## amorphous SiO2 surface with OH at an areal density of 4.1 nm⁻², Cl atom (in AlCl2; bonded to Al; accepting 2 H bonds from O) of the adsorbed product of the step O-H* + AlCl3 → O-AlCl2* + HCl, surface coverage 0.69 nm⁻²
r²SCAN ΔSCF on r²SCAN+rVV10 geometries results
remark: not checked against measurements; one small patch, and a learned potential made the glass; the surface is metastable, as it has a lower form; the product may have lower forms
Cl 2p3/2 XPS chemical shift referenced to the Cl atom bonded to Al in the free AlCl3 molecule: -0.97 eV
ΔBE_initial(Cl 2p3/2) vs. Cl bonded to Al in AlCl3(g): -0.26 eV
final-state contribution to the Cl 2p3/2 core-level shift relative to Cl bonded to Al in gas-phase AlCl3: -0.71 eV